First-principles data

With rev-vdW-DF2, we obtain for C49-TiSi2(021), Si termination, with P in a subsurface interstitial site (axes a < c < b, 1.2 P atoms/nm², most stable site up to 2.37 Å deep) (remark: the real surface would probably be partly covered by its own adatoms; a host atom moved far off its site; metastable, as a structure with a displaced host atom lies over 1 eV lower) a P height above the topmost atoms of the clean surface of -2.33 Å, a closest phosphorus–silicon contact distance of 2.22 Å, a closest phosphorus–titanium contact distance of 2.36 Å and a net charge on phosphorus (Bader partitioning) of -1.47 e.